DFT results

rSCAN predicts that In2AlAs2Sb (010) (space group Imm2, no. 44) (8.6 Å film) (remark: doubtful: it includes the strain energy of another functional's geometry) has a surface energy per unit area of 0.58 J/m².
GGA-PBEsol predicts that Ge2Sc2SeTe4 (010) (space group Cm, no. 8) (8.6 Å film) has an E_vac − E_CBM of 3.99 eV.
PET-OMat-S+D3(BJ) (machine-learned potential) gives LuY2Ni3Sb3 (space group P3m1) a V/N of 20.2 Å³ per atom.
In the lab, GaN (P63mc) shows a = 3.189, c = 5.182 Å (hexagonal, 300 K). GGA-PBEsol predicts that wurtzite GaN (space group P63mc) has a lattice parameter along the a axis of 3.182 Å and a cell parameter along the c axis of 5.185 Å.